Calculated properties

Sr3AsCl3 [Pm-3m, cubic]; PET-OMat-S+D3(BJ) (machine-learned potential); polycrystalline longitudinal sound velocity: 4.425 km s⁻¹; vt (polycrystal): 2.603 km s⁻¹; Debye temperature (elastic): 271.6 K